{"compound": "manganese beryllium zinc sulfide MnBeZn2S4", "space_group": "I-42m, tetragonal", "method": "DFT-PBEsol", "volume per atom [Å³ per atom]": 18}